With r2SCAN+rVV10, we obtain for the SnSSe/PtSe2 heterobilayer (SnSSe on top, ordered S-Sn-Se from the bottom) at the midpoint between the AbC AbC and AbC BcA stackings (stacking listed bottom to top, anions in uppercase, layers strained to a common in-plane lattice constant) (remark: not checked against measurements) a relative stacking energy (AbC AbC taken as zero) of 20.53 meV per unit cell, a distance from the top atomic plane of the lower layer to the bottom atomic plane of the upper layer of 3.143 Å and a potential step (top vacuum minus bottom vacuum) of 322.0 mV.

Calculations on the removal of one surface atom as GaF3(g) on GaN(10-10) terminated by one NH2 per top Ga and one H per top N, loaded with 4.1 HF/nm² (0.99 nm^2 surface supercell) with rev-vdW-DF2//r2SCAN+rVV10 (remark: not checked against measurements; an upper bound) yield a lowest removal energy found among the sites, with any ligands supplied by the surface of 5.03 eV.

With rev-vdW-DF2, we obtain for the band of the free N-H stretch of hydrogen-bonded NH2 bonded to Mo (one mode per cell) at the reacting site after the step O-MoOCl3* + NH3 → O-MoOCl2(NH2)* + HCl (earlier: MoOCl4 binds at O-H and loses Cl as HCl) on OH-terminated α-cristobalite SiO2(101) with 4.9 single Si-OH groups per nm² (supercell cross-section 1.6 nm²) (remark: such values missed their lab check in r2SCAN+rVV10; the product may have lower forms) a harmonic vibrational frequency of 3436 cm^-1.

Calculations on Ge on Zn's site in zinc-blende ZnSe (space group F-43m) (net spin 0 μB at charge +2 and 1 μB at charge +1) with DD-r2SCAN (remark: such values missed their lab check) yield a structural relaxation energy of the q = +2 state from the atomic positions of the q = +1 state of 0.58 eV, a Huang–Rhys factor for lattice relaxation after the charge-state change +1 → +2, evaluated in charge state +2 of 26, an effective phonon energy ħΩ in charge state +2, along the +2/+1 configuration coordinate of 22 meV, a structural relaxation energy of the q = +1 state from the atomic positions of the q = +2 state of 0.62 eV, a Huang–Rhys factor for lattice relaxation after the charge-state change +2 → +1, evaluated in charge state +1 of 30 and an effective phonon energy ħΩ in charge state +1, along the +2/+1 configuration coordinate of 20 meV.

With harmonic transition-state theory on rev-vdW-DF2, we obtain for the reaction Ru(cymene)(chd)* → Ru(cymene)* + chd* on Ru(0001) precovered with 7.5 O per nm² (1.59 nm² cell, chd: 1,3-cyclohexadiene, cymene: p-cymene) (remark: this method missed its lab check on clean surfaces' barriers; the path may rise further; only an estimate, as no saddle converged; may be too fast, as any rise to the separated fragments isn't counted) a log10 of the probability of reaction per impinging gas molecule at 300 °C, provided the layer does not block it of -3.7.

With HSE06, we obtain for a substitutional Cd atom (Cd_C) in carbon (C) (space group Fd-3m) (charge -1, spin 1/2, about C3v symmetry, nucleus: C with 4 C at 1.52 to 1.55 Å, 2.29 Å from the atom with the most spin, mean of 3 alike) an A(¹³C) principal value (smallest in magnitude) of 29.2 MHz, a ¹³C hyperfine principal value A2 (intermediate in magnitude) of 29.5 MHz, a principal ¹³C hyperfine coupling constant of largest magnitude of 42.8 MHz and a core-polarization contribution to the ¹³C isotropic hyperfine coupling constant of -4.01 MHz.

With HSE06//r2SCAN+rVV10, we obtain for the reaction HF(g) → HF(surface, split or whole) on rearranged form of fluorinated α-Al2O3(1-102), with terminal F and bridging F, after adsorbing 6.6 HF per nm² (1.22 nm^2 surface supercell) (remark: not checked against measurements; a rebuilt layer, which a real surface needn't reach) a mean reaction energy between zero coverage and this coverage of -1.05 eV and an interval-averaged reaction energy (coverage from 4.9/nm² to the current coverage) of -0.68 eV.

With binary-encounter-Bethe (BEB) theory on G0W0 levels//ωB97X-D3(BJ), we obtain for gaseous Co(C2Me2)(CO)(NO) (name: (2-butyne)(carbonyl)(nitrosyl)cobalt) (remark: not checked against measurements; spin-contaminated) a total electron ionization (EI) cross-section maximum of 20.4 Å² and an electron energy E_max at peak ionization cross section of 89 eV.

Calculations on gaseous B(SiH3)2 (name: bis(silyl)boron) with binary-encounter-Bethe (BEB) theory on Hartree-Fock orbitals with an ωB97M-V threshold (remark: this method missed its lab check) yield a total electron ionization (EI) cross-section maximum of 11.1 Å².

With r2SCAN, we obtain for a Zn atom (bonded to 4 O; 3.06 Å from the defect) at an O vacancy holding two H (charge 0; as two H on metals; the missing O was bonded to 1 Ga and 3 Zn; nearest metals Zn at 1.9 Å, Zn at 2.0 Å, Zn at 2.5 Å, Ga at 3.2 Å and Zn at 3.3 Å) in amorphous oxide with a metal composition of In:Ga:Zn = 2:1:3 (remark: such values missed their lab check; a learned potential made the glass; the sign means little, as η is near 1) a zinc-67 quadrupolar coupling C_Q of 11.7 MHz and an asymmetry parameter η of the electric field gradient tensor of 0.97.

With ωB97M-V//ωB97X-D3(BJ), we obtain for the gas-phase protolysis WH2Cp2 + CH3CH2OH → WH2(CH3CH2O)Cp + CpH a κ_Eck at 100 °C for the highest-lying TS of 3.2, a κ_Eck at 200 °C for the highest-lying TS of 2, a κ_Eck at 300 °C for the highest-lying TS of 1.6 and a κ_Eck at 400 °C for the highest-lying TS of 1.4.

Calculations on a vacant oxygen site near the boundary between (11-20)-oriented ZnO and its amorphous Al2O3 overlayer (2.3 Å into the ZnO from interface 1, total charge 0, reaction: the O vacancy + H2 → 2 H on its cations) with r2SCAN (remark: one path at one site in one model; not checked against measurements) yield an EFS − EIS of -1.14 eV.